DFT results

With DFT-LDA, we obtain for CuPt-ordered Ga$_{0.5}$Al$_{0.5}$As (-1.5% uniaxial strain along [0001]) an average transverse strain of 0.330 %.

Calculations on BaPb$_2$S$_3$ [No. 164] with PBE0@PBE yield a computed minimum direct energy gap of 2.343 eV.

With PET-OMAD-S (machine-learned potential), we obtain for ordered Hg$_{0.5}$Zn$_{0.5}$Te [No. 115] a mean atomic volume of 31.2 Å³/atom.

With MACE-MPA-0 (machine-learned potential), we obtain for SnSiO4 [Cmmm] (-1.5% biaxial strain in the (100) plane) an E$_{strain}$ of 7.143 meV per atom and an average of the two in-plane principal stresses (tension taken as positive) of -7.726 GPa.